DFT results

1. diamond (C), substitutional O (OC), charge +1, spin 1/2, about C3v symmetry, nucleus: C with 3 C at 1.48 Å, with the most spin: HSE06 hybrid DFT principal ¹³C hyperfine value (smallest in size) 68.4 MHz, principal ¹³C hyperfine value (middle in size) 68.4 MHz, principal ¹³C hyperfine value (largest in size) 305 MHz, core-polarization part of the isotropic ¹³C hyperfine coupling -94.3 MHz
2. 4H-SiC (P6₃mc), As incorporated on the Si sublattice complexed with a native C interstitial (As_Si–Cᵢ), 4H polytype, charge 0, spin 1/2, on the hexagonal site of Si, about Cs symmetry, nucleus: C with 3 Si at 1.87 to 1.90 Å and 1 As at 1.90 Å, 3.0 Å from the atom with the most spin, mean of 2 alike: HSE06 hybrid DFT principal ¹³C hyperfine value (smallest in size) 22.3 MHz, principal ¹³C hyperfine value (middle in size) 22.4 MHz, principal ¹³C hyperfine value (largest in size) 31.1 MHz, core-polarization part of the isotropic ¹³C hyperfine coupling -2.39 MHz